{"formula": "Mg2HgZnSe4", "sg": "#121", "xc": "PET-MAD-S 1.6+D3(BJ) (machine-learned potential)", "elastic constant C44 [GPa]": 26.69, "Poisson's ratio (Hill)": 0.337, "polycrystalline P-wave velocity [km s⁻¹]": 3.893, "speed of sound (shear waves, polycrystal) [km s⁻¹]": 1.930, "elastic-constant Debye temperature TD [K]": 218.6}